Calculated properties

Calculations on Sr2MgAg4Zn3 (space group P-4m2) with r²SCAN yield a volume-specific absorption cross-section σ_abs/V of a small sphere in H₂O (400–700 nm) of 25 μm²/μm³ and a volume-specific absorption cross-section σ_abs/V of a small sphere in H₂O (700–1350 nm) of 2.7 μm²/μm³.